DFT results

PET-MAD-S 1.6 (machine-learned potential) run on Ca2ZnN2 (I4/mmm), +2.4% biaxial strain in the (001) plane finished: strain energy E_s = 9.146 meV/atom, average in-plane stress (σ_xx + σ_yy)/2 (tensile > 0) = 3.614 GPa
PET-OMAD-S (machine-learned potential) run on CSi3 (P3m1), +2.4% uniaxial strain along [0001] finished: strain energy E_s = 6.718 meV/atom, longitudinal stress in uniaxial tension (+) or compression (−) = 6.062 GPa
optB88-vdW run on cadmium chloride (R3̄m), +4.5% [11̄00]/[0001] shear strain finished: strain energy E_s = 1.067 meV/atom, τ = 0.277 GPa
PBEsol run on SnSi₃ (R3m), +0.5% uniaxial strain parallel to [112̄0] finished: strain energy E_s = 0.217 meV/atom, longitudinal stress in uniaxial tension (+) or compression (−) = 0.592 GPa
PBEsol run on BaPbHfZrO6 (Pmmm), -1% uniaxial strain along [010] finished: strain energy E_s = 0.998 meV/atom, longitudinal stress in uniaxial tension (+) or compression (−) = -2.247 GPa
PBEsol run on TaNbAsP (Imm2), +4.5% [001]/[010] shear strain finished: strain energy E_s = 11.91 meV/atom, τ = 5.224 GPa
CHGNet 0.3.0 (machine-learned potential) run on MnZnTe₂ (R3̄m), +1.6% uniaxial strain parallel to [0001] finished: strain energy E_s = 0.530 meV/atom, longitudinal stress in uniaxial tension (+) or compression (−) = 0.440 GPa
PBEsol run on ZrSiO4 (P4/nbm), +4.5% shear strain between [100] and [001] finished: strain energy E_s = 6.225 meV/atom, τ = 4.526 GPa
PBEsol run on NiAg (R-3m), +2% biaxial strain in the (11-20) plane (remark: doubtful: it includes the strain energy of another functional's geometry) finished: strain energy E_s = 24.57 meV/atom
PBEsol run on BN, sheet, +2.4% biaxial strain in its plane finished: strain energy E_s = 31.67 meV/atom, mean in-plane stress (σ_xx + σ_yy)/2 (negative in compression) = 7.745 N/m
SevenNet-l3i5+D3(BJ) (machine-learned potential) run on In₂GaAlO₆ (Cm), under biaxial strain of -2% in the (001) plane finished: strain energy E_s = 7.215 meV/atom, average in-plane stress (σ_xx + σ_yy)/2 (tensile > 0) = -4.895 GPa
rev-vdW-DF2 run on GeBiSb₃Te₇ (P3m1), under biaxial strain of +1% in the (0001) plane finished: strain energy E_s = 1.321 meV/atom, average in-plane stress (σ_xx + σ_yy)/2 (tensile > 0) = 0.673 GPa
EAM (force field) run on L11 NiCu (R3̄m), under biaxial strain of -1.2% in the (0001) plane finished: strain energy E_s = 3.652 meV/atom, average in-plane stress (σ_xx + σ_yy)/2 (tensile > 0) = -4.461 GPa
PET-MAD-S 1.6 (machine-learned potential) run on Zr2Al3C4 (P63/mmc), +3% shear strain between [0001] and [11-20] finished: strain energy E_s = 5.479 meV/atom, τ = 4.846 GPa
PET-OMat-S+D3(BJ) (machine-learned potential) run on Na2Zn2O3 (P43212), +2% biaxial strain in the (100) plane, other dimensions held finished: strain energy E_s = 5.390 meV/atom, average in-plane stress (σ_xx + σ_yy)/2 (tensile > 0) = 3.187 GPa
SevenNet-0 (machine-learned potential) run on Sc5AlN6 (C2/m), +1% biaxial strain in the (001) plane finished: strain energy E_s = 2.521 meV/atom, average in-plane stress (σ_xx + σ_yy)/2 (tensile > 0) = 3.559 GPa